Simulation summary

orthorhombic Mn1 Ni5 Rh1 Ta1 in Pmmm, +1.6% axial strain along [010] at fixed cross-section / PBEsol / density of states within about 0.2 eV of the Fermi level: 0.774 states/eV per atom / spin polarisation near the Fermi level: 6.54 % / largest spin moment on one atom: 3.342 μB / energy relative to the unstrained cell: 3.467 meV/atom / uniaxial stress, positive in tension: 5.807 GPa